{"formula": "RhCo", "sg": "P4/mmm", "xc": "PBE", "net magnetic moment μ [Bohr magnetons per atom]": 0.8}
{"formula": "TaCrMoC₃", "sg": "P3m1", "case": "-1% biaxial strain in the (0001) plane", "xc": "r2SCAN", "net magnetic moment μ [Bohr magnetons per atom]": 0.3}
{"formula": "La2MnFeO6", "sg": "P4/mmm", "xc": "PBEsol", "net magnetic moment μ [Bohr magnetons per atom]": 0.7}
{"formula": "Fe3Ni5Pt8", "sg": "Amm2", "xc": "PBEsol", "net magnetic moment μ [Bohr magnetons per atom]": 0.9}
{"formula": "α-manganous sulfate", "case": "spins alternating (001) planes", "xc": "HSEsol", "net magnetic moment μ [Bohr magnetons per atom]": 0.0}
{"formula": "InCo₃BiS₂", "sg": "R3̄m", "xc": "PBE", "net magnetic moment μ [Bohr magnetons per atom]": 0.1}
{"formula": "MnGeS2", "sg": "C2/m", "xc": "LDA+U", "net magnetic moment μ [Bohr magnetons per atom]": 0.0}
{"formula": "CdCo₃O₄", "sg": "P4̄m2", "xc": "LDA", "remark": "not the ground state", "net magnetic moment μ [Bohr magnetons per atom]": 1.1}
{"formula": "Hf₉Ru₄Fe", "sg": "P6₃/mmc", "xc": "PBE", "net magnetic moment μ [Bohr magnetons per atom]": 0.0}
{"formula": "Bi₂RuFeO₆", "sg": "R3", "case": "+1.6% uniaxial strain along [0001], other dimensions held", "xc": "r2SCAN", "net magnetic moment μ [Bohr magnetons per atom]": 0.6}
{"formula": "MnPt₃", "sg": "Pm3̄m", "case": "on the lattice of MnNi3", "expt.": "unstrained MnPt3 (Cu3Au type, Pm-3m): saturation moment per atom 1.03 μB (77 K)", "xc": "TPSS", "net magnetic moment μ [Bohr magnetons per atom]": 1.0}
{"formula": "Co₂Cu", "sg": "I4/mmm", "xc": "PBEsol", "net magnetic moment μ [Bohr magnetons per atom]": 1.1}
{"formula": "VAlO₃", "sg": "R32", "case": "+0.5% biaxial strain in the (0001) plane", "xc": "AM05", "net magnetic moment μ [Bohr magnetons per atom]": 0.4}
{"formula": "Mn₂AlO₄", "sg": "Imma", "case": "+1.5% biaxial strain in the (001) plane, other dimensions held", "xc": "PBE", "net magnetic moment μ [Bohr magnetons per atom]": 0.0}
{"formula": "Ba₃TaTi₂O₉", "sg": "P4/mmm", "case": "+2% uniaxial strain along [110], other dimensions held", "xc": "PBE", "remark": "doubtful", "net magnetic moment μ [Bohr magnetons per atom]": 0.0}
{"formula": "SVO₄F", "sg": "Pnma", "xc": "r2SCAN", "net magnetic moment μ [Bohr magnetons per atom]": 0.3}